Relaxed structures from a DFT study of interstitial Ti in GaAlSb2 (P-4m2)

They can include metastable forms and reference structures, such as a clean host or a free molecule. Learned potentials proposed many of the starting structures, and made any amorphous part.

A periodic cell (Al12Ga12Sb24Ti, charge +4), relaxed in r2SCAN+rVV10:
49
Lattice="-4.3383 -8.6766 -6.1288 4.3383 -8.6766 6.1288 -8.6766 4.3383 6.1288" pbc="T T T"
Ti -4.35 -8.698 -3.113
Al -6.557 -6.462 -3.084
Sb -2.201 -13.064 -1.538
Sb -6.531 -8.676 -1.497
Sb -2.137 -8.704 -1.512
Sb -6.5 -4.343 -1.523
Sb -2.212 -4.338 -1.519
Ga -4.357 -4.356 0.011
Ga -8.674 -4.347 -0.024
Ga -4.329 -8.708 0.088
Sb 0.012 -15.157 1.478
Sb -4.336 -10.9 1.519
Sb -8.65 -6.497 1.499
Sb -4.351 -6.511 1.517
Sb -8.656 -2.196 1.49
Sb -4.359 -2.173 1.494
Sb -0.02 -2.233 1.475
Sb -0.016 -10.879 1.568
Sb -0.019 -6.528 1.563
Al -6.508 -10.86 3.05
Al -10.804 -6.583 3.037
Al -2.195 -10.847 3.076
Al -6.512 -6.563 3.069
Al -2.201 -6.537 3.074
Al -6.513 -2.203 3.051
Al -2.237 -2.237 3.066
Al -10.78 -2.143 3.052
Sb -6.488 0.002 4.534
Sb -6.48 -13.03 4.582
Sb -6.453 -8.723 4.597
Sb -2.173 -8.693 4.603
Sb 2.133 -8.697 4.59
Sb -6.481 -4.373 4.558
Sb -2.168 -4.371 4.608
Ga -8.659 -8.535 5.985
Ga -8.664 -0.184 5.997
Ga -4.314 -8.687 6.136
Ga -0.019 -8.693 6.113
Ga -4.34 -4.388 6.111
Ga -0.011 -4.359 6.123
Ga -8.509 -4.367 6.207
Ga -4.48 -0.035 6.221
Sb -4.327 -6.53 7.631
Sb -0.007 -6.532 7.616
Sb -4.309 -2.235 7.626
Al -6.467 -6.524 9.173
Al -2.171 -6.496 9.156
Al -6.47 -2.199 9.161
Ga -4.335 -4.355 12.124

A periodic cell (Al12Ga12Sb24Ti, charge +2, atomic moments summing to 1.5 μB), relaxed in r2SCAN+rVV10:
49
Lattice="-4.3383 -8.6766 -6.1288 4.3383 -8.6766 6.1288 -8.6766 4.3383 6.1288" pbc="T T T"
Al -6.513 -6.559 -3.07
Al -2.197 -10.934 -2.976
Al -2.139 -6.43 -2.997
Sb -6.415 -4.344 -1.601
Sb -2.158 -13.078 -1.473
Sb -6.538 -8.679 -1.504
Sb -2.167 -8.673 -1.518
Sb -2.168 -4.286 -1.486
Ga -8.536 -4.326 -0.092
Ga -4.375 -8.687 0.002
Ga -4.337 -4.351 0.044
Sb 0.022 -15.177 1.522
Sb -4.333 -10.854 1.513
Sb 0.003 -10.835 1.516
Sb -8.7 -6.501 1.508
Sb -4.341 -6.529 1.52
Sb -0.013 -6.515 1.524
Ti -10.839 -4.343 1.473
Sb -8.659 -2.161 1.491
Sb -4.341 -2.168 1.52
Sb -0.019 -2.187 1.54
Al -2.17 -10.816 3.044
Al -6.497 -10.819 3.063
Al -6.509 -6.483 3.062
Al -2.177 -6.515 3.067
Al -6.495 -2.195 3.076
Al -2.203 -2.161 3.099
Sb -6.503 -13.019 4.593
Sb -6.505 -8.658 4.585
Sb -2.174 -8.678 4.601
Sb 2.099 -8.676 4.571
Sb -6.482 -4.343 4.609
Sb -2.162 -4.347 4.589
Sb -6.52 -0.019 4.595
Ga -8.633 -8.65 6.13
Ga 4.221 -8.695 6.081
Ga -4.346 -8.639 6.104
Ga -8.633 -4.332 6.125
Ga -4.312 -4.341 6.128
Ga -0.023 -4.338 6.133
Ga -8.656 -0.023 6.132
Ga -4.379 -0.027 6.133
Ga -0.036 -8.671 6.155
Sb -4.323 -6.498 7.655
Sb 0.004 -6.499 7.65
Sb -4.329 -2.186 7.658
Al -6.496 -6.508 9.172
Al -2.16 -6.539 9.198
Al -6.504 -2.168 9.169

A periodic cell (Al12Ga12Sb24Ti, atomic moments summing to 1.5 μB), relaxed in r2SCAN+rVV10:
49
Lattice="-4.3383 -8.6766 -6.1288 4.3383 -8.6766 6.1288 -8.6766 4.3383 6.1288" pbc="T T T"
Al -2.175 -10.941 -2.994
Al -6.509 -6.521 -3.047
Al -2.146 -6.403 -3.007
Sb -2.126 -8.663 -1.583
Sb -2.168 -13.067 -1.462
Sb -6.516 -8.669 -1.51
Sb -6.497 -4.335 -1.528
Sb -2.177 -4.296 -1.451
Ga -8.7 -4.321 -0.114
Ga -4.304 -8.684 -0.042
Ga 0.024 -4.315 0.036
Ga -4.357 -4.344 0.06
Ti -10.859 -4.334 1.446
Sb -4.32 -10.827 1.507
Sb 0.016 -10.843 1.524
Sb -8.711 -6.523 1.533
Sb -4.343 -6.536 1.525
Sb 0.008 -6.506 1.529
Sb -4.355 -2.166 1.547
Sb -8.688 -2.138 1.534
Sb 0.016 -15.148 1.574
Sb -0.018 -2.201 1.613
Al -6.502 -10.797 3.004
Al -2.162 -10.841 3.058
Al -6.523 -6.494 3.06
Al -2.166 -6.508 3.063
Al -6.527 -2.175 3.088
Al -2.199 -2.168 3.115
Sb -6.539 -13.007 4.414
Sb -6.518 -8.673 4.574
Sb -2.147 -8.68 4.59
Sb 2.188 -8.69 4.601
Sb -6.489 -4.343 4.61
Sb -2.166 -4.35 4.613
Sb -6.524 0.003 4.593
Ga -8.643 -8.681 6.146
Ga -4.344 -8.691 6.08
Ga 0.016 -8.694 6.129
Ga -4.325 -4.353 6.146
Ga -8.649 -4.332 6.131
Ga -4.366 0.008 6.113
Ga -0.015 -4.353 6.168
Sb -4.348 -6.545 7.623
Sb -4.347 -2.161 7.627
Sb 0.012 -6.541 7.654
Al -2.176 -6.556 9.146
Al -6.486 -6.524 9.193
Al -6.491 -2.175 9.197
Ga -4.323 -4.361 12.212

A periodic cell (Al12Ga12Sb24Ti, atomic moments summing to 2.4 μB), relaxed in r2SCAN+rVV10:
49
Lattice="-4.3383 -8.6766 -6.1288 4.3383 -8.6766 6.1288 -8.6766 4.3383 6.1288" pbc="T T T"
Al -2.164 -10.881 -2.972
Al -6.498 -6.547 -3.048
Al -2.163 -6.46 -2.982
Sb -6.437 -4.336 -1.561
Sb -2.176 -13.063 -1.487
Sb -6.492 -8.676 -1.49
Sb -2.152 -8.665 -1.51
Sb -2.156 -4.288 -1.484
Ga -8.597 -4.354 -0.089
Ga -4.313 -8.677 0.039
Ga 0.013 -8.662 0.038
Ga -4.323 -4.333 0.048
Ti -10.841 -4.339 1.407
Sb 0.016 -15.17 1.541
Sb -4.34 -10.873 1.515
Sb 0.011 -10.854 1.51
Sb -8.704 -6.54 1.512
Sb -4.354 -6.496 1.54
Sb -0.002 -6.476 1.523
Sb -8.692 -2.155 1.506
Sb -4.341 -2.172 1.545
Sb 0 -2.161 1.556
Al -6.515 -10.84 3.034
Al -2.164 -10.831 3.046
Al -6.533 -6.484 3.067
Al -2.169 -6.502 3.064
Al -6.526 -2.195 3.072
Al -2.174 -2.148 3.103
Sb -6.515 -13.024 4.53
Sb -6.516 -8.677 4.567
Sb -2.154 -8.676 4.589
Sb 2.124 -8.68 4.566
Sb -6.518 -4.343 4.62
Sb -2.163 -4.342 4.6
Sb -6.515 -0.009 4.579
Ga -8.651 -8.677 6.128
Ga -4.345 -8.675 6.088
Ga 4.261 -8.671 6.063
Ga -4.331 -4.349 6.12
Ga -8.641 0.027 6.148
Ga -4.355 -0.029 6.112
Ga -0.006 -8.688 6.154
Ga -0.02 -4.365 6.152
Sb -4.34 -6.519 7.624
Sb -4.351 -2.193 7.637
Sb 0.013 -6.521 7.659
Al -6.498 -6.514 9.179
Al -2.173 -6.536 9.165
Al -6.509 -2.165 9.185

A periodic cell (Al12Ga12Sb24Ti, charge -2), relaxed in r2SCAN+rVV10:
49
Lattice="-4.3383 -8.6766 -6.1288 4.3383 -8.6766 6.1288 -8.6766 4.3383 6.1288" pbc="T T T"
Al -6.487 -6.511 -3.059
Al -2.236 -10.867 -3.023
Al -2.163 -6.454 -3.05
Sb -6.485 -8.69 -1.555
Sb -2.185 -13.004 -1.492
Sb -2.122 -8.652 -1.537
Sb -6.514 -4.354 -1.497
Sb -2.151 -4.348 -1.482
Ga -4.3 -8.683 -0.032
Ga -4.325 -4.355 0.044
Ga -8.679 -4.346 -0.004
Ga -4.334 -13.031 0.056
Ti -10.839 -4.334 1.419
Sb 0.013 -15.091 1.549
Sb -4.35 -10.823 1.527
Sb -4.365 -6.537 1.541
Sb 0.017 -6.513 1.521
Sb -4.357 -2.173 1.541
Sb -0.032 -2.211 1.521
Sb -8.709 -2.082 1.507
Sb 0.006 -10.829 1.555
Sb -8.767 -6.608 1.574
Al -6.524 -10.842 3.045
Al -2.186 -10.851 3.084
Al -6.568 -6.506 3.055
Al -2.161 -6.51 3.056
Al -6.558 -2.165 3.059
Al -2.162 -2.196 3.076
Sb -6.517 -13.035 4.464
Sb -6.523 -8.678 4.57
Sb -2.141 -8.672 4.602
Sb 2.223 -8.674 4.593
Sb -2.16 -4.354 4.618
Sb -6.498 -4.339 4.589
Sb -6.499 -0.006 4.585
Ga -8.639 -12.993 6.123
Ga -4.351 -8.669 6.077
Ga 0.045 -8.696 6.123
Ga -8.655 -8.638 6.144
Ga -4.327 -4.347 6.148
Ga -4.328 0.005 6.1
Ga -8.64 -4.341 6.153
Ga -8.63 -0.003 6.152
Sb -4.355 -6.537 7.619
Sb -4.345 -2.157 7.619
Sb 0.002 -6.556 7.666
Al -6.484 -6.537 9.213
Al -2.184 -6.546 9.158
Al -6.488 -2.138 9.195

A periodic cell (Al12Ga12Sb24Ti, charge -1, atomic moments summing to 0.9 μB), relaxed in r2SCAN+rVV10:
49
Lattice="-4.3383 -8.6766 -6.1288 4.3383 -8.6766 6.1288 -8.6766 4.3383 6.1288" pbc="T T T"
Al -6.5 -6.512 -3.055
Al -2.184 -10.954 -3.02
Al -2.152 -6.381 -3.035
Sb -2.116 -8.659 -1.622
Sb -6.505 -8.673 -1.526
Sb -6.503 -4.339 -1.513
Sb -2.164 -13.049 -1.445
Sb -2.161 -4.307 -1.431
Ga -4.286 -8.687 -0.056
Ga -8.688 -4.318 -0.055
Ga -4.346 -13.026 0.057
Ga -4.347 -4.341 0.063
Ti -10.837 -4.335 1.411
Sb -4.331 -10.816 1.515
Sb 0.012 -10.825 1.529
Sb -8.738 -6.58 1.523
Sb -4.347 -6.541 1.52
Sb 0.009 -6.531 1.53
Sb -4.362 -2.162 1.55
Sb -8.708 -2.078 1.527
Sb 0.023 -15.122 1.557
Sb -0.014 -2.228 1.588
Al -6.516 -10.815 3.017
Al -6.546 -6.502 3.035
Al -2.17 -10.844 3.068
Al -2.168 -6.509 3.063
Al 2.183 -6.505 3.086
Al -6.549 -2.166 3.075
Al -2.187 -2.177 3.1
Sb -6.538 -13.012 4.429
Sb -6.522 -8.668 4.563
Sb -2.151 -8.677 4.599
Sb 2.204 -8.69 4.618
Sb -6.487 -4.346 4.585
Sb -2.163 -4.35 4.617
Sb -6.515 0 4.589
Ga -4.357 -8.666 6.076
Ga 0.02 -8.692 6.131
Ga -8.648 -4.334 6.117
Ga -4.357 -0.016 6.104
Ga -8.654 4.313 6.129
Ga -8.63 -8.656 6.16
Ga -4.327 -4.354 6.152
Ga -8.627 -0.008 6.182
Sb -4.358 -6.538 7.622
Sb -4.357 -2.168 7.625
Sb 0.001 -6.545 7.661
Al -6.49 -6.529 9.21
Al -2.187 -6.544 9.157

A periodic cell (Al12Ga12Sb24Ti, charge -1, atomic moments summing to 1.9 μB), relaxed in r2SCAN+rVV10:
49
Lattice="-4.3383 -8.6766 -6.1288 4.3383 -8.6766 6.1288 -8.6766 4.3383 6.1288" pbc="T T T"
Al -2.174 -10.911 -2.976
Al -6.509 -6.531 -3.037
Al -2.162 -6.419 -2.991
Sb -2.117 -8.656 -1.581
Sb -2.176 -13.07 -1.469
Sb -6.488 -8.668 -1.491
Sb -6.484 -4.331 -1.531
Sb -2.18 -4.279 -1.46
Ga -8.686 -4.331 -0.113
Ga -4.263 -8.677 0.001
Ga 0.013 -8.66 0.031
Ga 0.02 -4.292 0.035
Ga -4.352 -4.33 0.069
Ti -10.85 -4.333 1.419
Sb -4.326 -10.852 1.5
Sb 0.013 -10.863 1.506
Sb -8.72 -6.533 1.529
Sb -4.358 -6.506 1.536
Sb 0.003 -6.474 1.526
Sb -8.704 -2.137 1.537
Sb 0.011 -15.166 1.578
Sb -4.356 -2.17 1.558
Sb -0.016 -2.184 1.617
Al -6.508 -10.813 2.992
Al -2.161 -10.843 3.048
Al -6.538 -6.486 3.066
Al -2.169 -6.498 3.062
Al 2.174 -6.509 3.071
Al -6.539 -2.181 3.091
Al -2.192 -2.158 3.124
Sb -6.519 -13.013 4.41
Sb -6.519 -8.684 4.563
Sb -2.13 -8.68 4.579
Sb 2.196 -8.687 4.582
Sb -6.507 -4.344 4.623
Sb -2.171 -4.348 4.616
Sb -6.523 0.008 4.588
Ga -8.648 -8.706 6.142
Ga -4.333 -8.701 6.071
Ga 0.038 -8.699 6.137
Ga -4.332 -4.359 6.143
Ga -4.352 -0.002 6.11
Ga -0.023 -4.368 6.169
Sb -4.358 -6.55 7.61
Sb -4.361 -2.176 7.623
Sb 0.015 -6.54 7.65
Al -2.18 -6.553 9.132
Al -6.497 -6.518 9.186
Ga -4.316 -4.361 12.198

A periodic cell (Al12Ga12Sb24Ti, charge +1, atomic moments summing to 2 μB), relaxed in r2SCAN+rVV10:
49
Lattice="-4.3383 -8.6766 -6.1288 4.3383 -8.6766 6.1288 -8.6766 4.3383 6.1288" pbc="T T T"
Al -6.507 -6.536 -3.056
Al -2.168 -10.928 -2.993
Al -2.149 -6.422 -3.002
Sb -6.457 -4.341 -1.554
Sb -2.173 -13.065 -1.474
Sb -6.517 -8.678 -1.512
Sb -2.155 -8.669 -1.534
Sb -2.165 -4.288 -1.477
Ga -8.611 -4.345 -0.077
Ga -4.343 -8.685 -0.008
Ga -4.336 -4.345 0.045
Sb 0.015 -15.158 1.54
Sb -4.331 -10.847 1.514
Sb 0.004 -10.838 1.522
Sb -8.691 -6.538 1.522
Sb -4.338 -6.528 1.522
Sb -0.004 -6.509 1.521
Ti -10.842 -4.338 1.465
Sb -4.34 -2.168 1.531
Sb -0.005 -2.181 1.549
Sb -8.673 -2.149 1.511
Al -6.506 -10.816 3.043
Al -2.17 -10.83 3.057
Al -6.51 -6.494 3.061
Al -2.17 -6.513 3.067
Al -6.507 -2.191 3.073
Al -2.183 -2.162 3.092
Sb -6.525 -13.016 4.53
Sb -6.513 -8.666 4.584
Sb -2.17 -8.678 4.602
Sb 2.125 -8.676 4.584
Sb -6.493 -4.345 4.606
Sb -2.161 -4.346 4.596
Sb -6.517 -0.016 4.59
Ga -8.648 -8.66 6.133
Ga -4.352 -8.663 6.101
Ga -0.022 -8.681 6.147
Ga 4.269 -8.675 6.076
Ga -8.648 -4.334 6.128
Ga -4.321 -4.346 6.127
Ga -8.649 -0.002 6.14
Ga -4.364 -0.022 6.113
Ga -0.022 -4.35 6.151
Sb -4.331 -6.514 7.641
Sb -4.339 -2.178 7.641
Sb 0.008 -6.519 7.658
Al -6.494 -6.508 9.179
Al -2.166 -6.543 9.181
Al -6.504 -2.166 9.18

A periodic cell (Al12Ga12Sb24Ti, charge +3, atomic moments summing to 0.9 μB), relaxed in r2SCAN+rVV10:
49
Lattice="-4.3383 -8.6766 -6.1288 4.3383 -8.6766 6.1288 -8.6766 4.3383 6.1288" pbc="T T T"
Al -6.523 -6.553 -3.07
Al -2.202 -10.959 -2.989
Al -2.162 -6.367 -2.981
Sb -6.423 -4.34 -1.586
Sb -2.167 -13.084 -1.452
Sb -6.536 -8.675 -1.504
Sb -2.153 -8.66 -1.539
Sb -2.165 -4.24 -1.45
Ga -8.571 -4.366 -0.123
Ga -4.362 -8.683 -0.021
Ga -4.347 -4.352 0.051
Sb 0.021 -15.169 1.534
Sb -4.33 -10.846 1.505
Sb -0.004 -10.84 1.524
Sb -8.704 -6.514 1.512
Sb -4.342 -6.534 1.517
Sb -0.018 -6.534 1.529
Ti -10.824 -4.311 1.547
Sb -8.675 -2.194 1.503
Sb -4.345 -2.162 1.522
Sb -0.013 -2.195 1.54
Al -6.496 -10.797 3.045
Al -2.177 -10.815 3.042
Al -6.508 -6.482 3.062
Al -2.185 -6.519 3.066
Al -6.496 -2.202 3.081
Al -2.204 -2.152 3.091
Sb -6.499 -13.006 4.565
Sb -6.508 -8.657 4.588
Sb -2.172 -8.679 4.605
Sb 2.122 -8.66 4.595
Sb -6.473 -4.347 4.613
Sb -2.166 -4.343 4.581
Sb -6.523 -0.017 4.594
Ga -4.347 -8.671 6.098
Ga -0.03 -8.672 6.146
Ga 4.272 -8.703 6.075
Ga -8.633 -8.649 6.125
Ga -4.306 -4.352 6.123
Ga -8.623 -4.343 6.115
Ga -0.043 -4.335 6.132
Ga -8.64 -0.046 6.141
Ga -4.38 -0.04 6.122
Sb -4.321 -6.516 7.648
Sb 0.003 -6.498 7.65
Sb -4.33 -2.195 7.656
Al -6.491 -6.483 9.158
Al -2.163 -6.54 9.19
Al -6.503 -2.165 9.16

A periodic cell (Al24Ga24Sb48Ti, atomic moments summing to 1.5 μB), relaxed in r2SCAN+rVV10 with forces of up to 0.13 eV/Å left:
97
Lattice="8.6766 0 -12.2576 4.3383 13.0149 -6.1288 8.6766 4.3383 12.2576" pbc="T T T"
Sb 10.844 8.689 -13.792
Sb 10.822 13.023 -13.778
Sb 15.177 13.022 -13.813
Ga 12.993 13.019 -12.284
Ga 12.99 8.677 -12.244
Sb 8.677 2.226 -10.725
Sb 8.681 6.521 -10.742
Sb 13.011 6.508 -10.731
Sb 8.676 10.846 -10.734
Sb 13.012 10.866 -10.741
Sb 17.348 15.188 -10.733
Al 10.842 2.267 -9.157
Al 10.841 6.511 -9.202
Al 10.842 10.831 -9.208
Al 15.179 10.857 -9.202
Sb 6.505 4.34 -7.661
Sb 6.499 8.668 -7.679
Sb 10.847 8.678 -7.652
Sb 15.175 8.687 -7.668
Sb 6.508 13.028 -7.711
Sb 10.894 13.022 -7.68
Sb 15.183 13.024 -7.653
Sb 10.843 4.387 -7.599
Ga 8.656 8.651 -6.171
Ga 8.752 13.012 -6.21
Ga 8.651 4.34 -6.115
Ga 13.036 4.343 -6.115
Ga 13.018 8.673 -6.137
Ga 13.033 13.015 -6.112
Ga 17.349 13.013 -6.135
Ti 6.491 13.024 -4.701
Sb 4.335 2.183 -4.614
Sb 8.676 2.168 -4.607
Sb 4.339 6.512 -4.612
Sb 8.673 6.521 -4.603
Sb 13.02 6.52 -4.597
Sb 4.34 10.818 -4.598
Sb 8.662 10.812 -4.608
Sb 13 10.843 -4.606
Sb 17.338 10.85 -4.616
Sb 13.012 15.201 -4.605
Sb 17.352 15.184 -4.607
Al 6.499 2.187 -3.082
Al 10.844 2.171 -3.066
Al 6.503 6.508 -3.075
Al 10.848 6.517 -3.07
Al 15.193 6.533 -3.076
Al 15.174 10.846 -3.075
Al 10.839 10.858 -3.064
Al 19.514 10.866 -3.093
Al 10.846 15.175 -3.069
Al 15.181 15.184 -3.068
Al 19.514 15.2 -3.06
Al 6.503 10.753 -3.022
Sb 15.126 4.345 -1.553
Sb 2.164 4.362 -1.551
Sb 6.512 4.349 -1.528
Sb 10.842 4.349 -1.531
Sb 6.503 8.639 -1.471
Sb 10.835 8.689 -1.527
Sb 15.183 8.689 -1.522
Sb 10.852 13.022 -1.527
Sb 15.179 13.017 -1.534
Ga 17.26 4.348 -0.067
Ga 8.679 4.342 -0.008
Ga 12.989 4.34 0.016
Ga 4.323 4.367 -0.043
Ga 8.69 8.674 0.02
Ga 13.01 8.683 -0.015
Ga 17.365 8.704 -0.03
Ga 8.689 13.019 -0.02
Ga 13.022 13.014 -0.011
Ga 17.351 13.017 -0.02
Sb 4.33 2.213 1.511
Sb 8.685 6.507 1.532
Sb 13.016 6.527 1.517
Sb 8.668 10.866 1.521
Sb 13.006 10.854 1.514
Sb 13.01 15.193 1.51
Al 15.182 10.831 3.037
Al 10.849 15.162 3.05
Al 15.179 15.162 3.04
Al 6.511 6.507 3.056
Al 10.853 6.509 3.063
Al 15.177 6.5 3.064
Al 10.84 10.853 3.052
Sb 6.503 4.34 4.594
Sb 10.845 4.344 4.599
Sb 10.837 8.689 4.592
Sb 10.84 13.016 4.609
Ga 8.677 4.34 6.109
Ga 12.995 4.334 6.135
Ga 8.667 8.684 6.103
Ga 13.008 8.68 6.107
Ga 13.023 12.996 6.103
Sb 8.671 6.521 7.633
Al 10.84 6.541 9.162

A periodic cell (Al24Ga24Sb48Ti, charge +2, atomic moments summing to 1.5 μB), relaxed in r2SCAN+rVV10:
97
Lattice="8.6766 0 -12.2576 4.3383 13.0149 -6.1288 8.6766 4.3383 12.2576" pbc="T T T"
Sb 10.841 8.678 -13.785
Sb 10.819 13.015 -13.777
Sb 15.182 13.016 -13.781
Ga 12.996 8.669 -12.255
Ga 12.973 13.014 -12.261
Sb 8.662 2.201 -10.739
Sb 8.676 6.514 -10.733
Sb 13.02 6.505 -10.726
Sb 8.671 10.845 -10.738
Sb 13.031 10.841 -10.745
Sb 17.345 15.181 -10.742
Al 10.844 6.532 -9.201
Al 10.848 10.815 -9.223
Al 15.189 10.844 -9.186
Al 15.188 15.183 -9.187
Al 10.827 2.253 -9.128
Sb 6.502 4.336 -7.656
Sb 6.501 8.656 -7.668
Sb 15.191 8.675 -7.65
Sb 10.957 13.015 -7.721
Sb 15.198 13.015 -7.653
Sb 10.859 4.398 -7.612
Sb 10.846 8.686 -7.638
Sb 6.524 13.016 -7.65
Ga 8.841 13.023 -6.222
Ga 8.659 4.342 -6.128
Ga 13.046 4.345 -6.111
Ga 8.653 8.656 -6.148
Ga 13.026 8.676 -6.133
Ga 13.063 13.021 -6.096
Ga 17.355 13.009 -6.123
Ti 6.513 13.016 -4.673
Sb 4.33 2.166 -4.609
Sb 8.693 2.171 -4.616
Sb 4.333 6.495 -4.606
Sb 8.679 6.508 -4.601
Sb 13.016 6.516 -4.604
Sb 4.322 10.815 -4.611
Sb 13.006 10.839 -4.608
Sb 17.337 10.843 -4.61
Sb 8.672 10.856 -4.62
Sb 13.011 15.198 -4.606
Sb 17.347 15.177 -4.608
Al 6.509 2.197 -3.096
Al 6.502 6.485 -3.076
Al 10.85 6.512 -3.065
Al 15.191 6.536 -3.081
Al 15.176 10.847 -3.063
Al 19.508 10.863 -3.084
Al 15.181 15.184 -3.061
Al 6.481 10.764 -2.997
Al 10.852 10.864 -3.049
Al 10.856 15.174 -3.049
Al 19.496 15.195 -3.048
Sb 15.113 4.334 -1.58
Sb 6.513 4.33 -1.516
Sb 10.846 4.342 -1.53
Sb 2.164 4.357 -1.542
Sb 6.517 8.617 -1.484
Sb 10.838 8.682 -1.533
Sb 15.181 8.68 -1.522
Sb 10.867 13.019 -1.512
Sb 15.18 13.015 -1.53
Ga 8.687 4.346 -0.001
Ga 12.99 4.338 0.024
Ga 17.215 4.34 -0.04
Ga 4.32 4.366 -0.028
Ga 8.7 8.677 0.022
Ga 13.01 8.686 -0.011
Ga 17.361 8.717 -0.029
Ga 8.709 13.014 -0.002
Ga 13.035 13.015 0.013
Ga 17.343 13.014 -0.009
Sb 4.339 2.171 1.507
Sb 8.686 6.504 1.527
Sb 13.015 6.52 1.511
Sb 13.004 10.844 1.518
Sb 8.672 10.852 1.522
Sb 13.018 15.194 1.519
Al 15.174 10.828 3.046
Al 10.849 15.149 3.043
Al 6.518 6.513 3.063
Al 10.854 6.507 3.064
Al 15.159 6.499 3.078
Al 10.845 10.847 3.063
Al 15.182 15.157 3.062
Sb 6.508 4.342 4.596
Sb 10.843 4.339 4.597
Sb 10.838 8.676 4.595
Sb 10.841 13.01 4.611
Ga 8.681 4.337 6.115
Ga 12.99 4.336 6.133
Ga 8.683 8.677 6.129
Ga 12.999 8.671 6.116
Ga 13.022 12.973 6.102
Sb 8.676 6.499 7.642
Al 10.839 6.533 9.186

A periodic cell (Al24Ga24Sb48Ti, charge +1, atomic moments summing to 2 μB), relaxed in r2SCAN+rVV10:
97
Lattice="8.6766 0 -12.2576 4.3383 13.0149 -6.1288 8.6766 4.3383 12.2576" pbc="T T T"
Sb 10.849 8.682 -13.786
Sb 10.832 13.019 -13.778
Sb 15.184 13.02 -13.797
Ga 8.689 4.362 -12.277
Ga 12.999 13.016 -12.271
Ga 12.998 8.676 -12.242
Sb 8.678 2.202 -10.727
Sb 8.679 6.514 -10.74
Sb 13.015 6.505 -10.73
Sb 8.676 10.841 -10.743
Sb 13.017 10.853 -10.739
Sb 17.348 15.181 -10.739
Al 6.501 2.165 -9.185
Al 10.843 6.522 -9.2
Al 10.842 10.834 -9.208
Al 15.184 10.853 -9.196
Al 10.851 2.26 -9.141
Sb 6.508 4.339 -7.656
Sb 6.503 8.666 -7.67
Sb 10.848 8.681 -7.652
Sb 15.183 8.682 -7.66
Sb 6.501 13.018 -7.713
Sb 10.892 13.02 -7.686
Sb 15.186 13.018 -7.651
Sb 10.845 4.392 -7.607
Ga 8.663 8.659 -6.154
Ga 8.749 13.016 -6.198
Ga 8.657 4.341 -6.113
Ga 13.036 4.344 -6.115
Ga 13.021 8.677 -6.134
Ga 13.032 13.018 -6.111
Ga 17.353 13.014 -6.127
Ti 6.507 13.02 -4.663
Sb 4.336 2.177 -4.618
Sb 8.68 2.164 -4.611
Sb 4.339 6.511 -4.615
Sb 8.674 6.512 -4.603
Sb 13.016 6.515 -4.602
Sb 4.337 10.825 -4.595
Sb 8.671 10.819 -4.605
Sb 13.009 10.842 -4.607
Sb 17.349 10.845 -4.612
Sb 13.013 15.192 -4.604
Sb 17.35 15.181 -4.604
Al 6.503 2.188 -3.083
Al 10.845 2.169 -3.064
Al 6.503 6.498 -3.074
Al 10.846 6.514 -3.065
Al 15.191 6.533 -3.074
Al 15.182 10.849 -3.069
Al 10.847 10.853 -3.059
Al 19.519 10.863 -3.081
Al 10.852 15.179 -3.057
Al 15.182 15.187 -3.062
Al 19.512 15.197 -3.054
Al 6.507 10.763 -3.009
Sb 15.133 4.341 -1.556
Sb 6.512 4.339 -1.525
Sb 10.842 4.342 -1.529
Sb 2.168 4.355 -1.542
Sb 6.507 8.626 -1.48
Sb 10.844 8.681 -1.525
Sb 15.187 8.686 -1.521
Sb 10.858 13.015 -1.526
Sb 15.184 13.015 -1.53
Ga 17.271 4.344 -0.06
Ga 8.679 4.341 -0.001
Ga 12.993 4.341 0.019
Ga 4.329 4.362 -0.027
Ga 8.693 8.677 0.019
Ga 13.015 8.68 -0.004
Ga 8.695 13.018 -0.014
Ga 13.026 13.012 -0.003
Ga 17.354 13.015 -0.013
Sb 4.34 2.2 1.522
Sb 8.681 6.503 1.526
Sb 13.017 6.516 1.523
Sb 13.011 10.846 1.518
Sb 8.674 10.858 1.518
Sb 13.013 15.184 1.511
Al 15.182 10.835 3.049
Al 15.181 15.159 3.045
Al 6.511 6.511 3.062
Al 10.849 6.511 3.065
Al 10.845 10.851 3.059
Al 10.848 15.164 3.052
Sb 6.51 4.341 4.6
Sb 10.847 4.342 4.6
Sb 10.843 8.683 4.597
Sb 10.845 13.012 4.609
Ga 8.681 4.339 6.12
Ga 13.003 4.338 6.133
Ga 8.677 8.682 6.118
Ga 13.012 8.682 6.115
Ga 13.025 13.006 6.111
Sb 8.675 6.512 7.638
Al 10.843 6.538 9.172

A periodic cell (Al12Ga12Sb24Ti, charge +2, net moment 2 μB), relaxed in HSE06:
49
Lattice="-4.3383 -8.6766 -6.1288 4.3383 -8.6766 6.1288 -8.6766 4.3383 6.1288" pbc="T T T"
Al -6.513 -6.563 -3.072
Al -2.19 -10.941 -2.97
Al -2.148 -6.42 -2.984
Sb -6.406 -4.348 -1.616
Sb -2.158 -13.085 -1.473
Sb -6.532 -8.681 -1.507
Sb -2.172 -8.674 -1.527
Sb -2.155 -4.275 -1.483
Ga -8.517 -4.335 -0.101
Ga -4.375 -8.684 0.006
Ga -4.331 -4.345 0.037
Sb 0.023 -15.183 1.529
Sb -4.334 -10.854 1.52
Sb -0.002 -10.835 1.516
Sb -8.696 -6.499 1.516
Sb -4.344 -6.52 1.521
Sb -0.017 -6.522 1.525
Ti -10.838 -4.343 1.474
Sb -8.671 -2.174 1.497
Sb -4.341 -2.171 1.532
Sb -0.01 -2.175 1.54
Al -2.169 -10.812 3.045
Al -6.498 -10.823 3.065
Al -6.507 -6.484 3.067
Al -2.181 -6.514 3.069
Al -6.501 -2.196 3.076
Al -2.194 -2.159 3.097
Sb -6.499 -13.017 4.603
Sb -6.508 -8.664 4.579
Sb -2.177 -8.675 4.602
Sb 2.086 -8.676 4.553
Sb -6.481 -4.341 4.605
Sb -2.166 -4.345 4.587
Sb -6.518 -0.018 4.589
Ga -8.633 -8.655 6.129
Ga 4.202 -8.687 6.07
Ga -4.353 -8.647 6.107
Ga -8.636 -4.336 6.119
Ga -4.313 -4.34 6.132
Ga -0.025 -4.339 6.137
Ga -8.645 -0.022 6.138
Ga -4.376 -0.022 6.13
Ga -0.037 -8.677 6.156
Sb -4.318 -6.504 7.659
Sb 0.001 -6.501 7.655
Sb -4.328 -2.177 7.66
Al -6.498 -6.509 9.163
Al -2.158 -6.533 9.203
Al -6.506 -2.166 9.162
